{"formula": "RuSe₂", "sg": "Pnnm", "xc": "DFT-PBEsol", "bulk modulus [GPa]": 150}
{"formula": "ZrGe2SiO8", "sg": "C2/m", "xc": "hybrid DFT (HSE06)", "calculated band gap [eV]": 4.4}
{"formula": "ReVS₄", "case": "two-dimensional (2D) nanosheet, +1% in-plane biaxial strain", "xc": "hybrid DFT (HSE06)", "calculated band gap [eV]": 1.5}
{"formula": "Nb₂HfN₃", "sg": "I4/mmm", "case": "+1.5% isotropic strain within the (110) plane", "xc": "DFT (r2SCAN)", "lattice constant a [Å]": 3.153, "lattice constant c [Å]": 13.78, "density [g/cm³]": 9.850, "mean distance to the nearest neighbour [Å]": 2.202, "shortest distance from N to its first shell of neighbours [Å]": 2.187, "longest distance from N to its first shell of neighbours [Å]": 2.481}